First-principles data

When Ru substituting for Au in purple plague (AuAl2) (Fm-3m) (1 in 8) is calculated with DFT-LDA (remark: doubtful: it includes the strain energy of another functional's geometry), the substitution energy E_sub is 0.48 eV. When a Cu-on-Ir substitution in V6IrNi (No. 200) (1 in 4) is calculated with DFT (PBEsol), the substitution energy E_sub is 2.28 eV.